DFT results

Ta4CuNi2 (Cmmm, orthorhombic) by HSE06 (remark: without LO-TO splitting) -> highest phonon wavenumber at q = 0 (without LO–TO splitting) 315 cm^-1
Fe2CrCSn (P4/mmm), -3% uniaxial strain along [001] by PET-OMat-S (machine-learned potential) -> strain energy Es 11.67 meV/atom, σ (uniaxial, tension positive) -11.10 GPa
NiGaSn (F-43m, cubic) by r²SCAN -> electronic density of states near the Fermi level (within about 0.2 eV) 0.320 states/eV per atom, mean Fermi speed 10.26 10⁵ m/s, G_VRH 44.46 GPa, VRH Young's modulus 117.1 GPa, elastic constant C11 164.4 GPa, elastic constant C12 77.43 GPa
SrLiSb (P-6m2, hexagonal), on the lattice of SrLiBi by HISS+SOC -> frequency of the lowest Γ-point optical mode (negative values denote imaginary frequencies) 77.28 cm^-1